Calculated properties

B on C's site near the interface of SiO2 on the polar faces of 4H-SiC (1.3 Å into the 4H-SiC from interface 1, the Si face, (0001), of 4H-SiC against SiO2, at a site bonded to 4 Si) was studied in HSE (remark: one site in one model; includes a wider rearrangement of the stack; this method missed its lab check), where its effective Hubbard correlation energy U of the defect at charge 0 equals 1.51 eV.
HCHO adsorbed on Rh(111) precovered with 1.9 (MeCp) per nm² (1.57 nm² cell) was studied in r2SCAN+rVV10//rev-vdW-DF2 (remark: the same calculation in rev-vdW-DF2 missed its lab check on clean surfaces; the slab's lower magnetic state isn't used), where its ΔE_ads (negative for stable adsorption) equals -1.32 eV.
Within HSE06 ΔSCF on r2SCAN+rVV10 geometries, an O atom (in C8H23OSb2Si2; bonded to C and Sb; accepting an H bond from O) of the adsorbed product of the step O-Sb(OEt)2* + Sb(SiMe3)3 → O-Sb(OEt)(Sb(SiMe3)2)* + SiMe3(OEt) (earlier: Sb(OEt)3 binds at O-H and loses OEt as EtOH) on α-cristobalite SiO2(101) with 4.9 single silanols per nm² (coverage 0.61 per nm²) (remark: its lab check passed, but had no case like this; the product may have lower forms; less sure, as electrons probably drifted into a level that the hole pulls down) is found to have an O 1s binding energy (referenced to the vacuum level of the adsorbate-free surface, calibrated to one measured line) of 537.05 eV and an O 1s BE shift from the substrate signal of -0.90 eV.
The etch step (*Si)3SiCl + H(g) → (*Si)2SiHCl + *Si• (H• breaking the Si-Si back bond) on Cl-terminated Si(111) with one Cl per top-layer Si atom (1.15 nm² slab cell) was studied in HSE06-D3(BJ)//r2SCAN+rVV10 (remark: this method missed its lab check on barriers; semilocal DFT tends to lower or remove radicals' barriers; the saddle may be that of another motion), where its forward activation barrier starting from the adsorbed reactant equals 0.28 eV, its TS energy relative to separated reactants equals 0.27 eV, its barrier height for the reverse reaction equals 0.78 eV and its largest cumulative energy rise between any state and a later one on the reaction pathway equals 0.28 eV.
Within TASK, substitutional Ga on the As site near the interface of Al₀.₂₅Ga₀.₇₅As grown pseudomorphically on GaAs(001) (distance from interface 1 into GaAs = 0.9 Å, 4 bonds to Ga) (remark: one site in one model; not converged with the cell's size; the same calculation in HSE06 missed its lab check) is found to have a thermodynamic charge transition level ε(0/-1) referenced to the GaAs valence band maximum of 0.26 eV and a thermodynamic charge transition level ε(-1/-2) referenced to the GaAs valence band maximum of 0.69 eV.
Within r2SCAN+rVV10, the SrO-terminated (001) face of tetragonal SrTiO₃, bare to begin with, after each of 5.0 O per nm² is replaced by 2 F (1.21 nm² slab cell) (remark: a rebuilt layer, which a real surface needn't reach) is found to have a mean Bader charge (added F bonded to 3 Sr and 1 Ti, with at least one of those over 0.6 Å above it) of -0.83 e, a mean F-Ti bond length (added F bonded to 3 Sr and 1 Ti, with at least one of those over 0.6 Å above it) of 2.099 Å and a mean F-Sr bond length (added F bonded to 3 Sr and 1 Ti, with at least one of those over 0.6 Å above it) of 2.496 Å.
Sc,Mo:HfO₂, orthorhombic Pbcn, 6.25% Sc + 3.12% Mo on cation sites (0 GPa, Hf₂₉Sc₂MoO₆₄ quasirandom supercell, single configuration) was studied in GGA-PBEsol (remark: not checked against measurements), where its shortest edge length of the pseudo-cubic unit cell equals 4.893 angstrom, its intermediate axis length of the pseudocubic unit cell equals 5.193 angstrom and its pseudocubic long-axis length equals 5.714 angstrom.
Within ωB97X-D3(BJ), gaseous Fe(CO)3(py) (name: tricarbonyl(pyridine)iron) is found to have a center-to-ligand Fe-C separation of 1.839 angstrom, a Fe–N distance of 2.065 angstrom, a C–Fe–C angle of 98 deg, a min ∠C-Fe-N of 118 deg and a maximum C-Fe-N angle of 120 deg.
Within r²SCAN, InGaZnO4 (R3m) with La on 6.25% of the In sites (7.7×10²⁰ cm⁻³) (crystal with Ga and Zn in separate layers, periodic array of neutral dopants, at the undoped r2SCAN lattice, no spin-orbit coupling) (remark: not checked against measurements) is found to have a change in VBM energy due to doping, with the host atom cores as reference of 0.008 eV, a fraction of spectral weight preserved at the valence band edge of 98 %, a VBM weight on La of 0.1 %, a CBM shift upon doping, with host-core alignment of 0.095 eV, a band-unfolding weight of the CBM state of 96 % and a fraction of the conduction band edge state on lanthanum of 0.2 %.
Ag on C's site in C (space group Fd-3m) (net spin 2 μB at charge -1 and 1 μB at charge -2) was studied in HISS (remark: the spin is unsure), where its mass-weighted displacement ΔQ between charge states -1 and -2 equals 0.85 amu^½ Å and its largest shift in atomic position between the relaxed -1 and -2 charge states equals 0.07 angstrom.
Within PBE0-D3(BJ)//ωB97X-D3(BJ), the gas-phase ligand exchange SnCl2 + AlH(CH3)2 → SnHCl + Al(CH3)2Cl (remark: not checked against measurements) is found to have an enthalpy change of the reaction at 298 K of -22.5 kJ mol⁻¹.
gaseous RuCp(SiH3)(CO)2 (name: dicarbonyl(cyclopentadienyl)(silyl)ruthenium) was studied in G0W0@ωB97X-D3(BJ)//ωB97X-D3(BJ) (remark: not checked against measurements), where its ionization energy of occupied level 7, counted from the highest, degenerate levels grouped equals 11.8 eV, its ionization energy of occupied level 8, counted from the highest, degenerate levels grouped equals 11.9 eV, its ionization energy of occupied level 9, counted from the highest, degenerate levels grouped equals 13.8 eV, its ionization energy of occupied level 10, counted from the highest, degenerate levels grouped equals 14.4 eV, its ionization energy of occupied level 11, counted from the highest, degenerate levels grouped equals 14.7 eV and its ionization energy of occupied level 12, counted from the highest, degenerate levels grouped equals 15.3 eV.
Ga_Al near the Al₂O₃/GaN(0001) interface (interface 2, GaN (000-1) (N face)/amorphous Al₂O₃, d = 4.9 Å into the Al₂O₃, site bonded to 5 O atoms) was studied in HSE (remark: one site in one model), where its total spin moment in charge state -1 equals 1 μ_B, its length of the shortest bond formed by the Ga atom, with O, charge state -1 equals 1.873 angstrom, its partial charge of the gallium atom from intrinsic atomic orbitals, charge state -1 equals 0.85 e and its peak single-atom spin from Hirshfeld population analysis, on Ga, in the -1 charge state equals 0.42 μ_B.
Within harmonic transition-state theory on rev-vdW-DF2, MoOCl₄* → MoOCl₃* + Cl* over Si-terminated tetragonal MoSi₂(112) in the presence of 6.5 CH₃ per nm² (slab cell with a surface area of 1.24 nm²) (remark: this method missed its lab check on clean surfaces' barriers; the layer has a lower arrangement that the search missed; the barrier may be too high, as the path starts above the reactants' lowest state; the surface itself rearranges; the layer rearranges into a higher form than its reference, and a lower one may exist; may include a further rebuilding of the surface; any barrier to entering the layer is left out; may be too fast, as any rise to the separated fragments isn't counted) is found to have a log10(reaction probability per collision from the gas) at 300 °C, site blocking by the layer ignored of 0.0.
Within r2SCAN+rVV10, a free-standing (0001) film of 7 cation layers cut from wurtzite (P63mc) ZnO (2×2 cell, with 2 × (OH⁻ added on the positive face and H⁺ added on the negative face), doped with 1 Ga for Zn and 1 N for O per 36 Å² cell, dopants in the middle layers) (remark: not checked against measurements) is found to have a solution energy (taking up β-Ga2O3 and NH3 and giving off wurtzite ZnO and H2O) of 1.514 eV per Ga.
elemental tin (Sn) (space group I4₁/amd) (β-Sn structure, uniaxial tension along [001], other stress components relaxed) was studied in RPBE (remark: not checked against measurements; in r2SCAN an instability sets in before the peak), where its critical engineering strain ε_c at peak tensile stress equals 15 %.